{"compound": "Zn2Ag", "space_group": "P63/mmc", "method": "r2SCAN+SOC", "remark": "doubtful", "mean density of states in a window of roughly ±0.4 eV centred on EF [states/eV per atom]": 0.197}
{"compound": "In3AlAs4", "space_group": "P3m1", "system": "neutral As-on-Al antisite, 32-atom cell, from the pure elements", "method": "r²SCAN", "defect formation enthalpy ΔHf [eV]": 2.15}
{"compound": "CaGa2As2O7", "space_group": "R32", "system": "N substituting for O (2-fold site), 1 in 21", "method": "r2SCANh", "computed widest band gap in the vicinity of the Fermi level [eV]": 2.353, "computed energy separation between the highest filled and lowest empty states [eV]": 2.353, "total spin moment ms of the cell [μB]": 1, "maximum atom-resolved spin moment [μB]": 0.694}
{"compound": "Fe5Pt2PdNi2", "space_group": "Pmmm", "system": "(110) surface, 8.5 Å film", "method": "HSE06", "remark": "doubtful: it includes the strain energy of another functional's geometry", "surface energy σ [J m⁻²]": 1.74}
{"compound": "MoTiW2S8", "space_group": "P3m1", "system": "Sb_Mo center, 1/4 substitution", "method": "r2SCAN+rVV10+SOC", "mean density of states in a window of roughly ±0.4 eV centred on EF [states/eV per atom]": 0.205}
{"compound": "Al2GaCuRh2Hf3", "space_group": "Amm2", "system": "(010) surface plane, slab thickness = 12.4 Å", "method": "HSE06", "computed band gap [eV]": 0.00}
{"compound": "BaAg2Sb2", "space_group": "P4/nmm", "system": "(110) surface, 4.8 Å film", "method": "MS0", "remark": "doubtful: it includes the strain energy of another functional's geometry", "surface energy σ [J m⁻²]": 0.58}
{"compound": "Sn2Al3RuSc3", "space_group": "P-62m", "system": "W_Sc center, 1/9 substitution", "method": "HSE06", "substitution energy E_sub [eV]": 3.59}